Simulation summary

Crystal & Space group & Theory & Result \\
\hline
monoclinic KYSiS$_{4}$ & P2$_{1}$ & DFT (r2SCAN) & longitudinal piezoelectric e constant maximised over direction 0.27 C/m2; piezoelectric coefficient d$_{33}$ maximized over crystal orientation 4.1 pC/N; largest piezoelectric shear constant d 8.1 pC/N; hydrostatic piezoelectric strain coefficient (magnitude) 1.4 pC/N; highest longitudinal piezoelectric coefficient g 57.2 mV m/N; maximum piezoelectric coupling k² for the thickness mode 1.1 % \\
cubic Ag$_{3}$Ge$_{5}$P$_{6}$ & I$\bar{4}$3m & DFT (r2SCAN) & longitudinal piezoelectric e constant maximised over direction 0.13 C/m2; piezoelectric coefficient d$_{33}$ maximized over crystal orientation 1.3 pC/N; largest piezoelectric shear constant d 2.2 pC/N; hydrostatic piezoelectric strain coefficient (magnitude) 0.0 pC/N; highest longitudinal piezoelectric coefficient g 7.9 mV m/N; maximum piezoelectric coupling k² for the thickness mode 0.1 % \\
K2ThF6 & P-62m & DFT (r2SCAN) & longitudinal piezoelectric e constant maximised over direction 0.25 C/m2; piezoelectric coefficient d$_{33}$ maximized over crystal orientation 7.0 pC/N; largest piezoelectric shear constant d 14.1 pC/N; hydrostatic piezoelectric strain coefficient (magnitude) 0.0 pC/N; highest longitudinal piezoelectric coefficient g 127 mV m/N; maximum piezoelectric coupling k² for the thickness mode 1.6 % \\
tetragonal TbCrO$_{4}$ & I4$_{1}$22 & r2SCAN+U and HSE06 & longitudinal piezoelectric e constant maximised over direction 0.00 C/m2; piezoelectric coefficient d$_{33}$ maximized over crystal orientation 0.0 pC/N; largest piezoelectric shear constant d 2.8 pC/N; hydrostatic piezoelectric strain coefficient (magnitude) 0.0 pC/N; highest longitudinal piezoelectric coefficient g 0.0 mV m/N; maximum piezoelectric coupling k² for the thickness mode 0.0 % \\
CuInGeS4 & I-4 & DFT (r2SCAN) & longitudinal piezoelectric e constant maximised over direction 0.25 C/m2; piezoelectric coefficient d$_{33}$ maximized over crystal orientation 4.7 pC/N; largest piezoelectric shear constant d 15.0 pC/N; hydrostatic piezoelectric strain coefficient (magnitude) 0.0 pC/N; highest longitudinal piezoelectric coefficient g 54.8 mV m/N; maximum piezoelectric coupling k² for the thickness mode 0.9 % \\
monoclinic SiTe & C2 & r2SCAN+rVV10 and r2SCAN & longitudinal piezoelectric e constant maximised over direction 0.54 C/m2; hydrostatic piezoelectric strain coefficient (magnitude) 12.8 pC/N; maximum piezoelectric coupling k² for the thickness mode 4.6 %; largest effective e$_{31}$ of a substrate-clamped film 0.77 C/m2 \\
ScTaNbO6 & P42nm & r2SCAN and HSE06 & longitudinal piezoelectric e constant maximised over direction 0.08 C/m2; piezoelectric coefficient d$_{33}$ maximized over crystal orientation 0.9 pC/N; largest piezoelectric shear constant d 2.9 pC/N; hydrostatic piezoelectric strain coefficient (magnitude) 1.1 pC/N; highest longitudinal piezoelectric coefficient g 2.2 mV m/N; maximum piezoelectric coupling k² for the thickness mode 0.0 % \\
tetragonal AgMgPO$_{4}$ & I$\bar{4}$ & DFT (r2SCAN) & longitudinal piezoelectric e constant maximised over direction 0.24 C/m2; piezoelectric coefficient d$_{33}$ maximized over crystal orientation 5.9 pC/N; largest piezoelectric shear constant d 14.4 pC/N; hydrostatic piezoelectric strain coefficient (magnitude) 0.0 pC/N; highest longitudinal piezoelectric coefficient g 111 mV m/N; maximum piezoelectric coupling k² for the thickness mode 1.1 % \\